Ga12InZn6 [R-3m] / r²SCAN / reflectance at 450 nm: 87 % / reflectance at 550 nm: 87 % / reflectance at 633 nm: 88 % / reflectance at 650 nm: 88 %
GaTi2ScC [P4/mmm] / r²SCAN / d_NN(Ti–C): 2.09 Å / d_NN(Sc–C): 2.19 Å / d_NN(Sc–Ga): 2.96 Å
MgAuAl4Ge2 [R-3m] / r²SCAN / size of the Ge NMR quadrupolar coupling C_Q: 4.34 MHz / highest ν_NQR(Ge): 0.723 MHz
Ni5MoTi6 [Immm] / r²SCAN / total magnetic moment per atom: 0.00 μB/atom
BeCs2S2 [P21/c] / r²SCAN+rVV10 / per-atom electron population of the occupied Cs(5p) states: 5.9 / occupied Cs 5p band centre relative to the VBM: -8.13 eV / per-atom electron population of the occupied S(3p) states: 5.0 / occupied S 3p band centre relative to the VBM: -1.43 eV
Cd2Cs2Po2S [C2/m] / r²SCAN+rVV10 / m_e*[010]: 0.16 m_e / m_n* at 6° to the bc-plane normal: 0.18 m_e / effective mass of electrons at an angle of 6° to the crystallographic c axis: 0.25 m_e
Y3CoO6 [Cmc21] / r²SCAN+U / rate of change of the band gap with pressure: -4.9 meV/GPa / calculated dE_g/d ln V: 0.70 eV / calculated dE_g^dir/d ln V: 0.54 eV / slope of ln(magnetic moment) vs. ln(volume): 0.03 / bulk modulus B: 141 GPa
CuAl2Br8 [C2/m] / r²SCAN+rVV10 / calculated smallest valence-to-conduction band separation at the same k-point: 0.95 eV
Rh3ZrHf2 [P4/mmm] / r²SCAN / per-atom electron population of the occupied Hf(5d) states: 2.9 / occupied Hf 5d band center relative to the Fermi level: -3.43 eV / per-atom electron population of the occupied Zr(4d) states: 2.9 / occupied Zr 4d band center relative to the Fermi level: -2.26 eV / per-atom electron population of the occupied Rh(4d) states: 8.3 / occupied Rh 4d band center relative to the Fermi level: -3.33 eV
CuMnSe2 [P-4m2] / r²SCAN / total magnetic moment per atom: 1.00 μB/atom
NiNa2RbO2 [I4/mmm] / r²SCAN shifted to the HSE06 gap / E_onset (direct absorption, α = 1/μm): 3.02 eV / calculated absorption onset relative to the band gap: 0.00 eV / E_onset (direct absorption, α = 10/μm): 3.11 eV / direct optical absorption coefficient α at λ = 589 nm: 0.00 per μm / η_max of an ideal 0.5 μm thick solar cell (direct transitions only): 2.2 %
Zn4TaHf [F-43m] / r²SCAN / interband contribution to ε_2 at 3 eV: 11 / interband contribution to ε_2 at 5 eV: 10
Cu3Y5 [P4/mmm] / r²SCAN / N(E_F): 0.90 per eV per atom
MnTlAs3S6 [P31c] / r²SCAN / bulk modulus B_0: 17 GPa
Rh3La2Si5 [Ibam] / r²SCAN / main component V_zz of the EFG tensor at La: 3.40 ×10²¹ V/m² / η_Q(La): 0.75 / size of the La NMR quadrupolar coupling C_Q: 17.0 MHz / highest ν_NQR(La): 3.42 MHz
Rh8Mg3La [R3m] / r²SCAN / real relative permittivity (n² − k²) at 633 nm: -14 / absorptive part ε_2 of the complex permittivity for 633 nm light: 21